DFT results

Cs2S3 (dicesium trisulfide) (#36), in the Cs2Se3 lattice by GGA-PBEsol -> lowest zone-center optical phonon frequency (negative if imaginary) 25.93 cm-1, mean high-frequency relative permittivity 3.748, orientationally averaged refractive index in the long-wavelength limit 1.936
Cd3HgS3Se (P3m1) by GGA-PBE -> lowest zone-center optical phonon frequency (negative if imaginary) 21.13 cm-1
zinc-blende cadmium monosulfide, +1.5% biaxial strain parallel to (111) by GGA-PBE -> lowest zone-center optical phonon frequency (negative if imaginary) 207.9 cm-1
CoRuTa4 (#123) by SevenNet-0 (machine-learned potential) -> lowest zone-center optical phonon frequency (negative if imaginary) 51.53 cm-1